Relaxed structures from a DFT study of the reaction Sn-O + H2 → Sn-H + H-O of one molecule with one Sn-O bond in amorphous ZnSnO3

They can include metastable forms, forms that only their symmetry keeps from distorting, and reference structures, such as a clean host or a free molecule. Many lattices were held, and may come from another functional. Learned potentials proposed many of the starting structures, and made any amorphous part.

A cell of the film after the reaction (2 H, 63 O, 21 Sn and 21 Zn atoms), relaxed in r2SCAN+rVV10:
107
Lattice="10.7481 0.1436 -0.1822 0.1465 10.5261 0.0499 -0.184 0.0464 11.1782" pbc="T T T"
O 1.642 6.453 0.512
Sn 4.812 8.219 0.54
Zn 6.248 5.466 0.597
O 4.538 6.269 0.722
O 5.891 9.927 0.759
O 0.024 1.231 0.859
O 9.276 3.847 0.987
O 9.223 7.127 1.034
Zn 7.889 8.687 0.982
Sn 3.067 5.073 1.15
O 3.468 1.126 1.205
O 1.547 3.658 1.4
Sn 0.302 7.656 1.433
O 9.039 10.257 1.51
Zn 5.546 1.331 1.569
O 4.363 3.602 1.873
O 1.259 9.349 1.857
O 6.971 4.959 2.25
Sn 10.57 0.338 2.433
O 4.006 8.446 2.371
Sn 2.784 2.487 2.533
Zn 2.959 10.145 2.588
Sn 8.412 3.502 2.743
O 6.8 7.983 2.668
O 6.73 2.211 2.892
O 3.179 5.548 3.177
O 1.519 1.152 3.299
O 0.775 6.999 3.286
O 9.76 1.958 3.531
Zn 5.404 3.799 3.543
O 9.256 5.315 3.493
O 4.614 0.346 3.56
Sn 7.504 6.359 3.631
Sn 5.512 9.056 3.809
Sn 2.837 7.341 3.951
O 10.445 9.83 4.132
H 9.252 1.617 4.337
O 3.596 2.793 4.344
H 8.114 3.378 4.501
O 2.614 9.239 4.45
Zn 6.82 1.414 4.697
O 1.031 3.993 4.736
O 6.416 5.059 4.745
Sn 0.078 5.741 4.774
O 4.805 7.501 4.813
O 8.639 7.506 4.837
O 6.973 9.916 4.942
Zn 0.663 2.183 4.984
Zn 3.584 0.964 5.233
Zn 2.896 4.456 5.221
Sn 8.99 9.466 5.407
O 1.899 6.407 5.518
O 8.643 1.008 5.777
Zn 1.303 9.593 5.781
O 5.835 2.505 5.913
O 1.672 0.969 6.08
O 4.247 4.964 6.543
O 10.129 5.931 6.497
O 10.6 8.926 6.585
Sn 6.299 4.31 6.652
Zn 8.443 6.811 6.749
Zn 4.581 6.919 6.716
O 4.625 10.591 6.801
Zn 6.486 9.951 7.039
O 10.531 2.693 7.223
O 6.633 6.319 7.174
O 3.166 8.158 7.188
O 8.116 8.885 7.174
Zn 1.558 7.03 7.343
O 8.129 3.755 7.436
Zn 4.915 1.876 7.633
Sn 8.708 1.803 7.681
O 3.089 2.742 7.779
Zn 10.107 4.535 7.808
Sn 1.448 1.658 8.029
O 6.868 1.004 8.192
O 1.834 5.257 8.274
Sn 3.787 9.554 8.418
O 5.554 3.631 8.496
Sn 9.699 8.758 8.543
O 9.766 0.255 8.619
Sn 3.689 4.585 8.6
O 1.928 10.309 8.632
O 5.757 8.977 8.786
O 4.602 6.398 8.909
O 8.594 7.095 9.025
O 0.701 7.649 8.98
Sn 6.52 6.943 9.157
O 4.26 0.799 9.422
O 8.911 2.328 9.833
O 10.289 4.855 9.818
Zn 7.006 3.278 9.894
Zn 1.074 5.964 9.87
Sn 6.104 0.214 10.013
O 1.254 2.216 9.966
O 7.117 5.176 10.211
Zn 1.489 9.141 10.174
O 7.951 9.702 10.229
O 3.339 8.811 10.342
O 3.303 4.075 10.537
Zn 3.158 2.061 10.606
Sn 9.258 0.43 10.702
O 10.463 9.148 10.668
Zn 8.867 5.798 10.845
O 6.38 1.887 11.072
O 6.424 7.541 11.102
Sn -0.125 3.098 11.177
